DFT results

We ran r2SCAN+rVV10 on K3 La1 Se6 Y2 [#12] and found that its calculated band gap E<sub>g</sub> is 2.39 eV.
We ran DFT (r2SCAN) on RhGeF6 [P-1] and found that its B/G is 1.47, its longitudinal sound velocity v<sub>L</sub> is 3.89 km/s, its sound velocity v<sub>T</sub> (shear mode) is 2.32 km/s, its v<sub>m</sub> is 2.57 km/s, its θ<sub>Debye</sub> is 331 K and its amorphous limit of the lattice thermal conductivity is 0.89 W/mK.